DFT results

According to MGGAC, lanthanum antimonide (P4/mmm, no. 123) (remark: doubtful) has an electronic density of states near the Fermi level (within about 0.2 eV) of 0.413 states/eV per atom and an average band velocity magnitude at E_F of 3.934 10⁵ m/s.

At the HSEsol level, BaPd2Ga (P63/mmc) shows an electronic density of states near the Fermi level (within about 0.2 eV) of 0.412 states/eV per atom.

At the r2SCAN level, a (11-20) slab of NiPtSr2O6 (R-3, no. 148) (8.3 Å thick film) shows an electronic density of states near the Fermi level (within about 0.2 eV) of 0.731 states/eV per atom.

At the optPBE-vdW level, a (110) slab of Ni3Ta2 (P4/nmm, no. 129) (4.4 Å thick film) shows an electronic density of states near the Fermi level (within about 0.2 eV) of 0.711 states/eV per atom.

According to HSEsol+SOC, a (110) slab of Cu4BaP2 (C2/m, no. 12) (3.8 Å thick film) has an electronic density of states near the Fermi level (within about 0.2 eV) of 0.137 states/eV per atom.

At the r2SCAN level, the (11-20) surface of Nb4InC2P (P-6m2) (8.0 Å film) shows an electronic density of states near the Fermi level (within about 0.2 eV) of 0.604 states/eV per atom.

According to PBEsol, a (100) slab of YLaSbO2 (I4mm, no. 107) (5.9 Å thick film) has an electronic density of states near the Fermi level (within about 0.2 eV) of 0.281 states/eV per atom.

At the r²SCAN+rVV10 level, a sheet of CoPS3 (C2/m) (1 layer) shows an electronic density of states near the Fermi level (within about 0.2 eV) of 0.464 states/eV per atom.

At the r2SCAN level, the (10-10) surface of MgSc2N (P63/mmc) (5.5 Å film) (remark: doubtful) shows an electronic density of states near the Fermi level (within about 0.2 eV) of 0.920 states/eV per atom.

At the PBEsol level, a (100) slab of Pd2SrSb (Pnma, no. 62) (3.9 Å thick film) shows an electronic density of states near the Fermi level (within about 0.2 eV) of 0.853 states/eV per atom.

According to r²SCAN+D3(BJ), a 2D sheet of HfSbSe4 (C2/m, no. 12) (thickness of 4 layers) has an electronic density of states near the Fermi level (within about 0.2 eV) of 0.317 states/eV per atom.

According to PBEsol, a (001) slab of Mo6WTa5 (Immm, no. 71) (20.3 Å thick film) has an electronic density of states near the Fermi level (within about 0.2 eV) of 0.668 states/eV per atom.

At the r²SCAN+rVV10 level, PtFe4 (I4/m, no. 87) shows an electronic density of states near the Fermi level (within about 0.2 eV) of 0.508 states/eV per atom, a spin polarisation in the vicinity of the Fermi level of -53.04 % and a max. atomic spin moment m_s of 2.969 μB.

At the LDA level, a (10-10) slab of Hf3C2N (P-3m1, no. 164) (11.2 Å thick film) shows an electronic density of states near the Fermi level (within about 0.2 eV) of 0.381 states/eV per atom.

According to HSE06, a (001) slab of Ni4ScAs2 (P42/mnm, no. 136) (3.7 Å thick film) has an electronic density of states near the Fermi level (within about 0.2 eV) of 0.373 states/eV per atom.

According to r²SCAN+rVV10, CuNiSb2 (P-3m1, no. 164) has an electronic density of states near the Fermi level (within about 0.2 eV) of 0.358 states/eV per atom and an average band velocity magnitude at E_F of 7.712 10⁵ m/s.